DFT results

Task: estimate the r2SCAN+U result for rutile MoO2 in P42/mnm.
Answer: unscreened plasma energy of free electrons 2.21 eV, least unscreened plasma energy over polarisations 1.69 eV, sunlight absorbed by an opaque piece 71 %, daylight through a 10 nm film 78 %, width of hyperbolic range 0.00 eV and mean interband ε2 from 800 to 2500 nm 8.8

Q: What does r²SCAN give for orthorhombic AlNb2Ni2 in Cmmm?
A: The states at the Fermi level per eV per atom of its element (Nb 4d) is 0.81, the states at the Fermi level per eV per atom of its element (Ni 3d) is 0.46 and the states at the Fermi level per eV per atom of its element (Al 3p) is 0.20.

Task: estimate the r²SCAN result for Ba3Mg2Au4Ga2 in P-3m1.
Answer: nearest neighbours (Au–Ga) 2.65 Å, nearest neighbours (Mg–Au) 2.70 Å, nearest neighbours (Ba–Au) 3.39 Å and nearest neighbours (Ba–Ga) 3.52 Å

Task: estimate the r²SCAN result for triclinic KLi4NbO5 in P-1.
Answer: distance to the next valence band 0.03 eV